Compound & Space group & System & Functional & Remark & Result \\
\hline
TaWN$_{2}$ & Imm2, orthorhombic & v$_\text{N}^{0}$ defect (next to 2 Ta and 4 W), 32-atom cell & PBE & - & mean outward shift of the defect site's first shell of neighbours -0.023 Å; largest shift of a host atom 0.050 Å \\
LaNi$_{2}$Si$_{2}$ & - & slab model of the (100) surface, about 8 Å thick (on the ordered crystal's own axes) & PBE & doubtful & density of states within about 0.2 eV of the Fermi level 0.764 states/eV per atom \\
HfSn$_{2}$GeO$_{8}$ & Immm, orthorhombic & v$_\text{Sn}^{0}$ defect, 24-atom cell & AM05 & - & net spin moment of the cell 3.999 μB; largest spin moment on one atom 0.864 μB \\
WS$_{2}$ & - & W$_\text{S}^{0}$ defect in a sheet, 36-atom cell & HSE06@PBE & - & theoretical gap between filled and empty levels 1.165 eV; net spin moment of the cell 2 μB; largest spin moment on one atom 1.232 μB \\